DFT results

formula & system & method & remark & share of the assigned vibration in the band [%] \\
\hline
β-Si₃N₄(0001) with surface densities of 6.0 nm⁻² for NH₂ and 6.0 nm⁻² for NH & band of the twist of NH2 bonded to Hf and Si (the lower in wavenumber of 2 such; one mode per cell) at the reacting site after the step N-HfCl(NH2)2* + NH3 → N-Hf(NH2)3* + HCl (earlier: HfCl4 binds at N-H and loses Cl as HCl, then NH3 replaces the grafted group's Cl with NH2, releasing HCl (twice)), 1.5 nm² surface cell & r²SCAN+rVV10 & the product may have lower forms & 49 \\
amorphous SiO₂ slab bearing 4.1 OH per square nanometer of surface & band of the bend of OH bonded to Si (the higher in wavenumber of 2 such; one mode per cell) at the reacting site before the step O-H* + SiMe3Cl → O-SiMe3* + HCl, 1.5 nm² surface cell & r²SCAN+rVV10 & one small patch, and a learned potential made the glass & 73 \\